DFT results

Mg4Sb2N (I4/mmm) by HSE03 => DOS near EF (about ±0.2 eV) 0.323 states/eV per atom
hexagonal Pt2Si3 (P6_3/mmc, #194), uniaxially strained by -0.5% along [11-20] by DFT-PBEsol => DOS near EF (about ±0.2 eV) 0.289 states/eV per atom, energy relative to the unstrained structure 0.085 meV atom⁻¹, uniaxial stress σ (positive in tension) -0.390 GPa